DFT results

We ran MACE-MPA-0+D3(BJ) (machine-learned potential) on HfZr5Si2O16 (No. 119) and found that its E_form is -3.45 eV per atom. When the (11-20) face of CdHgZn2S4 (No. 156) (film thickness 8.0 Å) is calculated with HSE06@PBE, the electron affinity χ is 4.11 eV. When InBiTaSbO8 (No. 8) is calculated with SevenNet-0+D3(BJ) (machine-learned potential) (remark: doubtful: the cell and its end members may not have kept one structure), the E_mix (ref. Bi2TaSbO8 and In2TaSbO8, both Cm) is 16.62 meV per atom. When the (100) face of perovskite NaMgF3 (No. 62) (film thickness 11.0 Å) is calculated with PBE0@PBE, the computed band gap is 8.88 eV. We ran PBE on W substituting for Nb in Li2TaNbO6 (R-3) (1 in 4) and found that its unit-cell edge length a is 5.211 angstrom, its lattice parameter c is 13.86 angstrom, its average distance from the dopant site to its 6 nearest neighbors is 1.949 angstrom and its ΔV_atom/V_atom is 0.029 %. We ran LDA on an atomically thin sheet of SnPtS2Se2 and found that its electron affinity χ is 4.92 eV. When InGa3PAs3 (Pm) is calculated with PBEsol, the unit-cell edge length a is 5.718 angstrom, the lattice parameter b is 4.025 angstrom and the lattice parameter c is 8.084 angstrom. When Zn_Mg (12-fold site) in Mg17La2 (No. 194) (1-in-34 replacement) is calculated with PBE, the DOS within ~0.4 eV of EF is 0.462 states/eV per atom. We ran PBE on Ni2Al5 (No. 166) and found that its DOS within ~0.4 eV of EF is 0.409 states/eV per atom. We ran PBE on neutral V_Ga in wurtzite GaN (nitrogen-rich, 36 atoms/cell) (remark: doubtful: it includes the strain energy of another functional's geometry) and found that its defect formation enthalpy ΔHf is 6.68 eV. We ran PBEsol on an atomically thin sheet of Sn2SeSO8 (remark: doubtful) and found that its ionisation energy is 7.93 eV. When a sheet of Hf2SnS5O is calculated with PBEsol, the average electron effective mass is 0.39 mₑ. When the (11-20) face of ordered Hf0.25Zr0.75N (No. 187) (film thickness 4.7 Å) is calculated with PBEsol, the DOS within ~0.2 eV of EF is 0.661 states/eV per atom. When ZrGeO4 (No. 14) is calculated with PBEsol, the vt (polycrystal) is 4.303 km/s and the θD from elastic constants is 658.8 K. When GeSi5 (No. 12) is calculated with r2SCAN, the G_VRH is 66.77 GPa, the aggregate Young's modulus Y (VRH) is 161.6 GPa, the polycrystalline Poisson's ratio ν (Hill average) is 0.210, the empirically estimated Vickers hardness is 10.08 GPa, the polycrystalline P-wave velocity is 7.964 km/s and the vt (polycrystal) is 4.824 km/s. When fcc Pd is calculated with PBEsol, the direction-averaged Drude plasma frequency is 7.473 eV and the direction-averaged ρλ is 4.069 10⁻¹⁶ Ω m². Experiment gives it a plasma energy of 6.5 eV (crystalline, Drude range up to 0.16 eV, damping 0.16 eV, optical). We ran LDA on ZnSnO3 (C2/m) (remark: without LO-TO splitting) and found that its top zone-centre optical mode is 683 cm⁻¹. When the (110) face of zinc-blende ZnSe (film thickness 10.0 Å) is calculated with r2SCAN, the average nearest-neighbor distance is 2.411 angstrom, the distance between the top and bottom atomic planes of the slab is 8.318 angstrom and the min. internuclear distance is 2.381 angstrom. When In_Na in NaAg2 (No. 227) (1-in-8 replacement) is calculated with PBE, the unit-cell edge length a is 8.003 angstrom, the average distance from the dopant site to its 16 nearest neighbors is 3.341 angstrom and the ΔV_atom/V_atom is -0.572 %. We ran PBEsol+D3 on In4TeSSe2 (No. 8) (remark: doubtful: it includes the strain energy of another functional's geometry) and found that its E_mix (ref. In2TeSe and In2SSe, both Cm) is 10.71 meV per atom. We ran r2SCAN+SOC on PbCdTe2 (No. 166) and found that its DOS within ~0.2 eV of EF is 0.078 states/eV per atom. We ran LDA on the (11-20) face of CuInPI (No. 160) (film thickness 6.2 Å) and found that its electron affinity χ is 4.50 eV. When zinc-blende SiGe (F-43m) is calculated with PBE, the unit-cell edge length a is 5.611 angstrom. When Ga2ScInO6 (R3) is calculated with r2SCAN, the E_form is -2.42 eV per atom. We ran WC on the (001) face of AlPO4 (No. 4) (film thickness 13.5 Å) and found that its electron affinity χ is 3.33 eV. We ran PBEsol on the (11-20) face of 211 MAX phase Zr2AlC (film thickness 4.9 Å) (remark: doubtful: it includes the strain energy of another functional's geometry) and found that its E_surf is 2.24 J/m². We ran PBE+D3(BJ) on an atomically thin sheet of Sn2Ge2Se3S5 (remark: doubtful) and found that its electron affinity χ is 5.79 eV. When a sheet of Ti5AlI2 (I4/mmm) (2 layers) is calculated with LDA, the DOS within ~0.2 eV of EF is 1.017 states/eV per atom. We ran MACE-MPA-0 (machine-learned potential) on the (0001) surface of hcp Ag (P63/mmc) (11.7 Å film) and found that its E_surf is 0.70 J/m². Experiment gives Ag (Fm-3m) a mean surface energy of 1.14 J/m². When an atomically thin sheet of Mg2ZnCl6 (No. 12) (1-layer slab) is calculated with PBE+D3(BJ), the electron affinity χ is 2.97 eV. When the (001) face of AuCu5 (No. 10) (film thickness 19.3 Å) is calculated with PBE, the DOS within ~0.2 eV of EF is 0.286 states/eV per atom. When neutral Te_Se in HgZnSeTe (No. 160) (28-atom cell, μi = μi(pure element)) is calculated with WC (remark: doubtful: it includes the strain energy of another functional's geometry), the defect formation enthalpy ΔHf is 0.50 eV.